Simulation summary

At the r²SCAN+rVV10 level, a germanium dangling bond back-bonded to three germanium atoms near the interface of HfO₂ with Ge(001) (0.7 Å into the Ge from interface 2, the lower (001) face of Ge against HfO2, total charge 0, reaction: Ge• + HF → Ge-F + H) (remark: one path at one site in one model; the released atom ends up bonded, not free; not checked against measurements) shows an initial-state energy relative to the isolated neutral dangling bond and gas-phase HF of -0.96 eV and a ΔETS vs. DB⁰ + HF(g) of -0.90 eV.